Calculated properties

CsCl-type TlI in Pm-3m by r²SCAN+rVV10, under hydrostatic pressure => bulk modulus from hydrostatic compression 23 GPa
CaTiO3 in P4/mbm by DFT (r2SCAN) => bulk modulus from hydrostatic compression 188 GPa, frequency of the highest optical mode at q = 0 neglecting LO–TO splitting 801 1/cm
Ba3WO5Cl2 in Imm2 by r²SCAN+rVV10, under hydrostatic pressure => bulk modulus from hydrostatic compression 44 GPa
TlTcO4 in I41/a by r²SCAN+rVV10, under hydrostatic pressure => bulk modulus from hydrostatic compression 30 GPa
WTeO6 in R-3 by r²SCAN, under hydrostatic pressure => bulk modulus from hydrostatic compression 71 GPa